We ran r2SCAN meta-GGA on GaPdCa$_4$ [C2/c] (remark: elastically unstable) and found that its density is 3.11 g/cm3. When GaY$_3$S [P2$_1$/m] is calculated with r2SCAN+rVV10, the Fermi-level density of states is 0.49 per eV per atom.